Calculated properties

## Ge (Fd-3m, no. 227), substitutional Co on the Ge site at the Lomer dislocation core, Burgers vector 1/2⟨110⟩, line along ⟨110⟩, glide plane (001), core structure: 5/7 ring, one defect per 16.1 Å of line
r2SCAN results
remark: an electronic state is unsure; the crystal between the cell's cores is strongly sheared
distance from Co to its nearest atom (in the bulk, charge 0): 2.31 Å
Löwdin charge of Co (in the bulk, charge 0): 0.65 e
Hirshfeld moment of Co (in the bulk, charge 0): 1.55 μB
relaxation volume (in the bulk, charge 0): -7.3 Å³